DFT results

r2SCAN + SOC predicts that S3 Sr2 Zn1 (Pnma) has a r2SCAN+SOC band gap of 2.78 eV. r2SCAN meta-GGA gives Fe4 Ta1 Zn1 (F-43m) a single-crystal elastic constant C11 of 282 GPa, a single-crystal elastic constant C12 of 125 GPa and a single-crystal elastic constant C44 of 111 GPa. r2SCAN meta-GGA gives Ni1 Si2 Yb1 (Cmcm) a number of electrons in occupied 5d states per Yb atom of 2.2, an E_F-referenced center of mass of the occupied Yb 5d partial DOS of -3.94 eV, a number of electrons in occupied 4f states per Yb atom of 13.6, an E_F-referenced center of mass of the occupied Yb 4f partial DOS of -0.38 eV, a number of electrons in occupied 3d states per Ni atom of 8.9 and an E_F-referenced center of mass of the occupied Ni 3d partial DOS of -2.66 eV. r2SCAN+U predicts that F6 Ge1 Mn1 (R-3) has a number of electrons in occupied 2p states per F atom of 5.6 and a barycentre of the filled part of the F 2p band referenced to the valence band edge E_v of -4.18 eV. r2SCAN+rVV10 predicts that Cl1 Co1 Se1 (P21/m) has an E_hull of 71 meV atom⁻¹, a cohesion energy of 3.65 eV/atom and a density of 5.06 g/cm³. r2SCAN meta-GGA predicts that B1 O5 Si1 Y1 (P31) has a B/G ratio of 2.00, a longitudinal wave velocity of 8.28 km s⁻¹, a shear-wave speed c_s of 4.54 km s⁻¹, an average sound velocity of 5.06 km s⁻¹, a Debye characteristic temperature of 689 K and a κ_min of 2.0 W/(m K). r2SCAN meta-GGA predicts that Al2 Cu2 S3 Se1 (C2) has a shear modulus μ of 36.4 GPa, an elastic modulus of 95.4 GPa, a Poisson's ratio of 0.31, a density of 3.87 g/cm³, a bulk modulus of 83.8 GPa and a universal anisotropy index A^U of 0.78. r2SCAN meta-GGA gives Hf2VCr3 (R-3m) a ρλ along the worst axis of 17.2 ×10⁻¹⁶ Ω m² and a spin polarization P of the electric current of 1 %. r2SCAN meta-GGA predicts that BaPbSi2O6 (Cmcm) has a r2SCAN-calculated gap in the absence of spin-orbit effects of 4.41 eV. r2SCAN shifted to the HSE06 gap + SOC gives I2 Rb1 Tl1 (R-3m) a n_∞ of 2.01, an ε_∞ of 4.05, a n(589 nm) of 2.12, an optical anisotropy Δn in the long-wavelength limit of 0.023, a birefringence (λ = 589 nm) of 0.034 and a reciprocal dispersive power of 13. r2SCAN + SOC gives F8 Sn1 Y2 (C2/m) a spin splitting ΔE_VB of 0.00 meV, an α (VB spin splitting) of 0.00 eV Å, a spin splitting of the conduction band of 0.00 meV and a CB spin-splitting coefficient α of 0.00 eV Å. r2SCAN+rVV10 predicts that Cs3 Dy3 S8 Zr1 (R-3m) has an average Bader charge of Cs of 0.81 e, an average Bader charge of Dy of 1.96 e, an average Bader charge of Zr of 2.24 e and an average Bader charge of S of -1.32 e. r2SCAN+rVV10 predicts that Cl8 Cu2 Rb1 Zr1 (P-1) has an enthalpy of formation of -1.60 eV/atom. r2SCAN meta-GGA gives Li7 Nb1 O6 (R3) an electron eff. mass (ab plane) of 3.6 mₑ and an electron effective mass along c of 10 mₑ. r2SCAN + SOC gives calcium magnesium silicide (P21/m) a spin splitting ΔE_VB of 0.00 meV, an α (VB spin splitting) of 0.00 eV Å, a spin splitting of the conduction band of 0.00 meV and a CB spin-splitting coefficient α of 0.00 eV Å. r2SCAN meta-GGA predicts that ZrNb2Mn3 (P4/mmm) has a ρλ along the worst axis of 32.0 ×10⁻¹⁶ Ω m² and a spin polarization P of the electric current of 3 %.